DFT results

Task: estimate the LDA result for CaZnO2 in P3m1 (-3% biaxial strain in the (11-20) plane).
Answer: out-of-plane strain normal to (112̄0) 4.258 %

Q: What does GGA-PBEsol give for B₂NP in R3m (under biaxial strain of -0.8% in the (112̄0) plane)?
A: The out-of-plane strain normal to (112̄0) is 0.314 %.

Q: What does r²SCAN give for ordered In₀.₅Ga₀.₅As in P3m1 (under biaxial strain of +0.75% in the (112̄0) plane)?
A: The out-of-plane strain normal to (112̄0) is -0.457 %.

Q: What does GGA-PBEsol give for AuScSe₂ in P3m1 (under biaxial strain of +1.2% in the (112̄0) plane)?
A: The out-of-plane strain normal to (112̄0) is -1.087 %.

Task: estimate the GGA-PBE result for CuAlSSe in R3m (under biaxial strain of -2.25% in the (112̄0) plane).
Answer: out-of-plane strain normal to (112̄0) 1.378 %

Task: estimate the GGA-PBE result for InGaO₃ in R3c (under biaxial strain of -3% in the (112̄0) plane).
Answer: out-of-plane strain normal to (112̄0) 2.375 %

Q: What does GGA-PBEsol give for TiMoRu₆ in P6̄m2 (under biaxial strain of -1.6% in the (112̄0) plane)?
A: The out-of-plane strain normal to (112̄0) is 1.701 %.

Q: What does GGA-PBE give for ordered Hg₀.₂₅Zn₀.₇₅S₀.₈₇₅Se₀.₁₂₅ in P3m1 (under biaxial strain of +1% in the (112̄0) plane)?
A: The out-of-plane strain normal to (112̄0) is -0.854 %.

Q: What does GGA-PBE give for FeBC in P6₃mc (under biaxial strain of +0.5% in the (112̄0) plane)?
A: The out-of-plane strain normal to (112̄0) is -0.129 %.

Q: What does GGA-PBE give for Hf₂Mo₂C₃ in R3m (under biaxial strain of +2% in the (112̄0) plane)?
A: The out-of-plane strain normal to (112̄0) is -1.400 %.

Q: What does GGA-PBE give for RhCo in R3̄m (under biaxial strain of +3.6% in the (112̄0) plane)?
A: The out-of-plane strain normal to (112̄0) is -1.884 %.

Q: What does GGA-PBEsol give for ordered Cd₀.₁₂₅Zn₀.₈₇₅S₀.₇₅Te₀.₂₅ in P3m1 (under biaxial strain of +1% in the (112̄0) plane)?
A: The out-of-plane strain normal to (112̄0) is -0.838 %.